Simulation summary

tellurium-doped AlAs (F-43m) with a dopant concentration of 6.8×10²⁰ atoms/cm³ (3.12% of the arsenic replaced), periodically repeated neutral dopants, lattice constants fixed at the undoped r2SCAN values, no SOC | TASK on r²SCAN geometries (remark: not checked against measurements) | Fermi level relative to the conduction band minimum of the undoped host at the same electron concentration with a jellium background 0.357 eV
alpha-Al2O3 (space group R-3c), Cl on O's site next to F on O's site, charge +1, spin 1/2, about C1 symmetry, nucleus: Cl with 4 Al at 2.17 to 2.30 Å, part of the defect, 3.86 Å from the atom with the most spin | r²SCAN on HSE06 geometries (remark: this charge is never the stable one; the isotropic part lacks core polarization; in a test radical the isotropic part was over 25% off the all-electron value) | ³⁵Cl isotropic hyperfine coupling constant 37.0 MHz | ³⁵Cl dipolar hyperfine constant T (A∥ = a_iso + 2T) 1.15 MHz
the reaction MoO(OH)Cl2* → MoO2Cl2* + H* on Mo/Si-terminated tetragonal MoSi2(110) | harmonic transition-state theory on rev-vdW-DF2 (remark: this method missed its lab check on barriers) | decadic logarithm of the forward rate coefficient in s⁻¹ at 200 °C 5.9 | decadic logarithm of the forward rate coefficient in s⁻¹ at 300 °C 7.2 | decadic logarithm of the forward rate coefficient in s⁻¹ at 400 °C 8.0 | common logarithm of the rate constant of the back reaction in s⁻¹ per site, at 300 °C and unit coverages 6.0
substitutional In on the S site in freestanding 1T-SnS₂ monolayer | dielectric-dependent range-separated hybrid r²SCAN (remark: the same atoms are lower as another defect; such values missed their lab check) | (+/0) thermodynamic transition level above the valence band edge 2.28 eV | (+/0) thermodynamic transition level below the conduction band edge 1.30 eV | (+1/0) charge transition level relative to the vacuum level -5.74 eV | (0/-) thermodynamic transition level above the valence band edge 2.74 eV | (0/-) thermodynamic transition level below the conduction band edge 0.85 eV | (0/-1) charge transition level relative to the vacuum level -5.29 eV
bare Ir(111) slab, C atom (bonded to 3 H and C; one of 9 alike) of intact adsorbed Ta(NtBu)(NEt2)3, surface coverage 0.63 nm⁻² | r²SCAN ΔSCF on r²SCAN+rVV10 geometries (remark: not checked against measurements; a charge-transfer final state, so the main line may lie higher) | core-level C 1s binding-energy shift (relative to C bonded to 3 H and C in gaseous Ta(NtBu)(NEt2)3, a mean over 9 such atoms, after adding the adsorbate-free surface's work function) 0.39 eV | final-state (screening) part of the C 1s shift (relative to C bonded to 3 H and C in gaseous Ta(NtBu)(NEt2)3, a mean over 9 such atoms, after adding the adsorbate-free surface's work function) -1.61 eV
(110)-oriented rutile TiO₂ with a bare surface, etch step *OH + *OH → *O + H2O(g) (H2O forming from OH and a neighbouring OH; once the site has reacted with 2 HCl), in-plane supercell area: 1.15 nm2 | ωB97M-V//r²SCAN+rVV10 (remark: not checked against measurements; a better way to the gas may need less; sensitive to the slab's thickness) | desorption energy of the product molecule 1.75 eV
hydrogen-passivated silicon (111) surface, reaction GeH3(g) + H* → GeH4(g) (abstraction by a radical) at a surface Si atom, 1.15 nm² simulation cell | HSE06-D3(BJ)//r²SCAN+rVV10 with a ωB97M-V cluster correction (remark: not checked against measurements) | adsorption energy prior to reaction, negative for binding -0.28 eV | E_rxn (separated products vs. separated reactants) -0.20 eV | reaction energy ΔE, separated reactants → adsorbed products (before desorption) -0.41 eV | desorption energy E_des (gaseous product) 0.21 eV
beta-gallium sesquioxide (space group #12), substitutional P impurity at the O site, O site with 3 Ga ligands, mean bond length 1.91 Å, net spin moment 1 μB when the charge is +2 and 0 μB when it is +1, metastable geometry at charge +1 | DFT-HSE06 (remark: one charge is never the lowest (negative U); the host also self-traps holes; such barriers missed their lab check, and real ones can be far lower) | classical barrier for hole capture at charge state +1 (configuration-coordinate diagram) 0.26 eV | hole capture barrier from Marcus theory (initial charge state +1) 0.20 eV